First-principles data

compound, case, functional, "⁷⁹Br nuclear quadrupole coupling constant (NQCC), eQV_zz/h [MHz]", spin-up minus spin-down electron count in the atom's Voronoi cell [electrons]
monoclinic HfO2, "bromine replacing oxygen, charge 0, spin 1/2, on the O site with 3 Hf at a mean 2.08 Å, about C1 symmetry, nucleus: Br with 3 Hf at 2.49 to 2.68 Å and 4 O at 2.60 to 2.84 Å, part of the defect, 2.49 Å from the atom with the most spin", DD-PBE0 on HSE06 geometries, -85.5, 0.014